When CoSi2 on Si (111), with Hf segregated at the interface is calculated with r2SCAN, the interface energy is 0.37 J/m².

We ran r2SCAN+rVV10 on BiOCl (001) [P4/nmm] on W (100) [Im-3m] (remark: this method missed its lab check) and found that its static permittivity of the film's bulk crystal along the normal is 11.8 and its electronic permittivity of the film's bulk crystal along the normal is 4.77.

We ran r2SCAN+rVV10 on LaMg (100) [Pm-3m] on SrGa4 (112) [I4/mmm] and found that its work of separation is 1.75 J/m², its shortest distance across is 2.98 Å and its contact potential is -1.28 eV.

When the ScAlN2 (110) [Pmc2_1] [wurtzite (10-10)]/Sr3SiO (100) [Pnma] heterojunction is calculated with r2SCAN+rVV10 with HSE06 band edges, the valence offset (film less substrate) is -3.01 eV and the conduction offset (film less substrate) is 0.52 eV.